Calculated properties

At the r2SCAN meta-GGA level, Cu6Zn3Ge [P2_1/m] shows an enthalpy of formation of -0.03 eV atom⁻¹.